Simulation summary

monoclinic Y2Sc2InN5 [Cm], neutral In-on-Sc antisite (site 1 of 2), 30-atom simulation cell, with respect to the elemental phases
functional: DFT (PBE)
remark: doubtful: it includes the strain energy of another functional's geometry
formation energy: 4.40 eV

cubic AlF3, neutral H interstitial defect, 32-atom simulation cell, Al-rich chemical potentials
functional: r2SCAN meta-GGA
formation energy: 2.46 eV

orthorhombic BaPbZr2O6 [Amm2], neutral Pb self-interstitial, 30-atom simulation cell, with respect to the elemental phases
functional: DFT (PBEsol)
formation energy: 5.33 eV

trigonal MgZn2O3 [P3m1], neutral Zn vacancy (site 2 of 2), 24-atom supercell under +0.75% (0001) biaxial strain ({111} of the parent cubic lattice), pure-element chemical potentials
functional: WC
remark: doubtful: it includes the strain energy of another functional's geometry
formation energy: 5.66 eV

Ag [Fm-3m], neutral Ag interstitial, 27-atom cell, from the pure elements
functional: DFT (PBEsol)
remark: doubtful
formation energy: 4.78 eV

hexagonal HfN [P63/mmc], neutral N self-interstitial, 36-atom simulation cell, N-rich chemical potentials
functional: SCAN
remark: doubtful: it includes the strain energy of another functional's geometry
formation energy: 3.14 eV

triclinic WMoS2Se2 [P1], neutral Se vacancy (site 2 of 4), 24-atom simulation cell, with respect to the elemental phases
functional: rev-vdW-DF2
remark: doubtful: it includes the strain energy of another functional's geometry
formation energy: 2.82 eV

orthorhombic Sn2GeSiO8 [Cmmm], neutral O vacancy (next to 1 Ge, 1 Si and 1 Sn), 24-atom simulation cell, with respect to the elemental phases
functional: DFT (PBEsol)
formation energy: 3.74 eV

orthorhombic Ge3Si3N8 [Imm2], neutral N vacancy (site 4 of 4), 28-atom simulation cell, with respect to the elemental phases
functional: PET-OMat-S (machine-learned potential)
formation energy: 3.44 eV

orthorhombic LiB2C4 [Cmmm], neutral B vacancy, 28-atom simulation cell, with respect to the elemental phases
functional: PBE+D3(BJ)
remark: doubtful: it includes the strain energy of another functional's geometry
formation energy: 3.14 eV

monoclinic BiCl [C2/m], neutral Bi vacancy (3-fold site), 24-atom simulation cell, Cl-rich chemical potentials
functional: r2SCAN+D3(BJ)
formation energy: -0.05 eV

tetragonal Cu2TlTe2 [I4/mmm], neutral Cu-on-Tl antisite, 25-atom simulation cell, with respect to the elemental phases
functional: SevenNet-0 (machine-learned potential)
formation energy: 1.32 eV

rhombohedral CoCu5 [R-3m], neutral Co vacancy, 24-atom simulation cell, Cu-rich chemical potentials
functional: DFT (PBEsol)
formation energy: 2.92 eV

WMoCuAl5 [P4/mmm], neutral W-on-Al antisite (next to 8 Al and 4 W), 32-atom cell, from the pure elements
functional: PET-OMat-S (machine-learned potential)
formation energy: 1.43 eV

hexagonal TaC [P63mc], neutral Ta vacancy (site 2 of 2), 32-atom simulation cell, Ta-rich chemical potentials
functional: DFT (PBE)
formation energy: 3.91 eV

orthorhombic LiCH3S3 [Pna21], neutral C vacancy, 64-atom simulation cell, with respect to the elemental phases
functional: PBE+D3
remark: doubtful: it includes the strain energy of another functional's geometry
formation energy: -0.34 eV